Computed values

Within r²SCAN, MgCu2-type W2Zr(111) is found to have a workfunction of 3.00 eV.

CrN2 (P63/mmc) was studied in r²SCAN, where its G equals 250 GPa and its Young's modulus E equals 603 GPa.

Within the RPA on formation and cohesion (on r2SCAN's orbitals), LiN2V (Pna21) is found to have a RPA formation energy of -0.75 eV atom⁻¹.

Within r2SCAN+rVV10, Br2Hg3Te2 (I213) is found to have a magnetic moment per atom of 0.00 μB per atom.

LaAsP4 (P21/m) was studied in AMSET (on r2SCAN's bands), where its electron mobility μn in the solar cell equals 125.9 cm²/Vs and its hole mobility (μh) of the cell's absorber equals 34.0 cm²/Vs.

CdCrO5P (C2/c) was studied in r2SCAN+U, where its B0 equals 123 GPa.

Within r²SCAN, CrNi4 (I4/m) is found to have a max. atomic moment of 2.36 Bohr magnetons, a volume magnetization μ0M of 0.00 T, an abs(P(EF)) of 0.00 % and an energy of the lowest non-ferromagnetic order relative to the ferromagnetic state of -108 meV per magnetic atom.

Ba2HfO4 (I4/mmm) was studied in HSE, where its calculated direct band gap equals 5.05 eV and its calculated band gap in the presence of spin-orbit coupling equals 4.85 eV.

Within r2SCAN+rVV10, Te3V (Cmcm) is found to have a calculated bandgap of 0.00 eV.

GeLuRh (Pnma) was studied in r2SCAN+rVV10, where its magnetic moment per atom equals 0.00 μB per atom.

Within r2SCAN+U, Fe4MgO7Sr (Cc) is found to have a density of 4.59 g/cm^3 and an energy relative to the most stable decomposition products of 81 meV/atom.

HgNa2Te2 (Ibam) was studied in r2SCAN+rVV10, where its B0 equals 21 GPa.